Computed values

| Crystal | Space group | Case | Method | Remark | Result |
|---|---|---|---|---|---|
| on Rh(111), the step Rh(CH₃C(O)CHC(CH₂)O)(a) → Rh(a) + CH₃C(O)CHC(CH₂)O(a) | - | - | optB88-vdW//rev-vdW-DF2 | this method puts whole depositions too far uphill | ΔE_r (each adsorbed species calculated separately) 0.41 eV |
| HF-promoted aqueous Ge-Ge hydrolysis in germanium modeled as the GeH₂(GeH₃)-GeH₃ cluster | - | adduct-free direct pathway, 1 M etchant, 3 added explicit waters | PBE0-D3(BJ)/SMD//B3LYP-D4 | this method missed its lab check; ωB97M-V's barriers for Ge and SiGe are far above those from measured etch rates | Gibbs free energy barrier at 25 °C (largest rise from the reactants or any preceding minimum) 169.7 kJ mol⁻¹; log10(k_Eyring/s⁻¹) per bond at 25 °C with 1 mol/L etchant -16.9 |
| adsorbate-free AlN(10-10) | - | etch step *AlCl2 + Cl2(g) → *AlCl2-Cl + Cl (on 1 Al and 1 N) (Cl2 splitting its Cl-Cl bond; once the site has reacted with 2 Cl2), lateral cell area of 0.93 nm² | r²SCAN+rVV10 | not checked against measurements; a barrierless path may exist; a higher saddle may lie on the way; a lower path may exist; the saddle covers only a later part of the step | forward activation energy, relative to the initial state (IS) 0.13 eV; energy of the TS referenced to the separated reactants -3.19 eV |
| amorphous In-Zn oxide (In:Zn = 5:1) | - | O atom (bonded to 3 In and 1 Zn; to 4 In and 1 Zn without the defect; 3.34 Å from the defect) at an O vacancy (charge +2; the missing O was bonded to 4 In; nearest metals In at 2.1 Å, In at 2.2 Å, In at 2.4 Å, In at 2.8 Å and In at 3.6 Å) | HSE06 on r²SCAN geometries | such values missed their lab check; a learned potential made the glass | electric quadrupole coupling constant C_Q of the O-17 nucleus -1.37 MHz |
| the gas-phase dissociative ionization e⁻ + AsH2(NHtBu) → AsH2⁺ + NHtBu + 2 e⁻ | - | - | PBE0-D3(BJ)//ωB97X-D3(BJ) | not checked against measurements | thermochemical threshold at 0 K 11.93 eV |
| wurtzite Al₀.₆₇Sc₀.₃₃N alloyed with La at 16.7% of the cation sites | - | stress-free, Al₂₄Sc₁₆La₈N₄₈ SQS supercell, one configuration | r²SCAN+rVV10 | - | open-circuit LA velocity along c, v_L^D 7.38 km/s |
| gaseous Ti(OEt)3⁻ | - | singlet, anion of: triethoxotitanium | ωB97X-D3(BJ) | - | shortest Ti–O bond length (central atom to ligand) 1.841 Å; maximum centre-to-ligand Ti–O distance 1.869 Å; O-Ti-O bond angle (min.) 118 °; largest oxygen–titanium–oxygen bond angle 122 ° |
| aqueous HF + H₃O⁺ etch step on an oxidized Hf nitride surface (cluster Hf(OH)₃-NHHf(OH)₃, Hf-N bond broken) | - | pathway with the new ligand coordinating to the metal first, 3 additional explicit waters, preformed etchant complex at 1 mol/L | ωB97M-V/SMD//B3LYP-D4 | this method missed its lab check; rough, as its top isn't a saddle; the metal has fewer neighbors than in many solids, so may react far more easily than its film; the metal may hold too few waters; ωB97M-V's barriers on metals are below measured ones; forms with a further bridge, which can be much lower, were left out | Gibbs free energy barrier at 25 °C (largest rise from the reactants or any preceding minimum) 68.5 kJ mol⁻¹; lg(k/s⁻¹) per bond from Eyring theory at 25 °C and c(preassociated etchant) = 1 mol/L 0.8 |
| V_O + 2H near the interface of a-Al₂O₃ on bixbyite In₂O₃(001) | - | distance to interface 1: 4.7 Å, bixbyite In₂O₃ side | HSE06 hybrid DFT | one site in one model; the passivant doesn't stay bonded at the defect | net spin magnetic moment in charge state +3 1 Bohr magnetons; largest atomic Hirshfeld spin population, on In, charge state +3 0.12 Bohr magnetons |
| Mo(110) bearing 3.6 terrace I per nm² | - | etch step *MoI3 + *I → MoI4(g) (the Mo is an adatom, and takes I from the terrace), lateral cell area of 1.12 nm² | r²SCAN+rVV10 | - | q_TS(I) of the reacting atom (Bader) -0.43 e |
| interstitial H near the interface of amorphous Al2O3 on β-Ga2O3(-201) | - | on the a-Al₂O₃ side, 1.2 Å from interface 2, bonds: 1 O at charge +1, 1 Ga at charge -1 | HISS | one site in one model; one charge is only metastable; the same calculation in HSE06 missed its lab check | thermodynamic transition level ε(+1/0) relative to the β-Ga₂O₃ VBM 6.62 eV |
| WO₃ (tungstic oxide) | P2₁/c | Al_W | r2SCAN meta-GGA | - | number of unpaired electrons in the +2 charge state 1; number of unpaired electrons in the +1 charge state 0.0; number of unpaired electrons in the 0 charge state 1; number of unpaired electrons in the -1 charge state 0.0; number of unpaired electrons in the -3 charge state 0.0 |
| the gas-phase reaction Si(NMe2)4 → SiH(NMe2)3 + MeN=CH2 | - | - | ωB97M(2)//PBE0-D3(BJ) | not checked against measurements | one-step enthalpy of the transition state relative to the reactants at 298 K 335.3 kJ mol⁻¹ |
| ordered Ge₀.₂₅Si₀.₇₅ | P-4m2 | Co_Ge, alloy with ordered site occupancies | DD-RSH-CAM | - | shortest Co–Si bond length, q = 0 2.44 Å; displacement of Co from the lattice site in charge state 0 0.02 Å; shortest Co–Si bond length, q = -1 2.40 Å; displacement of Co from the lattice site in charge state -1 0.01 Å |
| clean Ru(0001) surface | - | reaction HfI4 → HfI3* + I* at a full inhibitor layer of trimethoxy(propyl)silane (bound by Si(nPr)(OMe)3 → SiC6H15O3* + ½ H2; 1.9 per nm²), 1.57 nm² slab cell, gas phase at 10 Pa | transition-state theory on r²SCAN+rVV10 | not checked against measurements; from a constrained structure, not a true saddle; the inhibitors move aside, over an unknown barrier; the top may be a constrained point on the way into the layer; with estimated vibrations | log10 of the reaction probability per surface collision at 250 °C 0.0 |
| amorphous-phase InGaZnO₄ | - | Zn atom (bonded to 4 O; 3.04 Å from the defect) at interstitial H (charge -1; as H on metal; nearest metals Zn at 1.6 Å, Zn at 1.7 Å, Zn at 3.0 Å, Ga at 3.1 Å and Zn at 3.2 Å) | r2SCAN meta-GGA | not checked against measurements; a learned potential made the glass; usually not the lowest form at this charge; without the cell's charged background, about 0.2 eV higher per unit of positive charge; with the core hole its sign may differ | ΔE_B(Zn 1s, initial state) with respect to the pristine-film Zn average -0.40 eV; Zn 1s binding energy shift in the initial-state approximation, relative to the same atom without the defect -0.04 eV |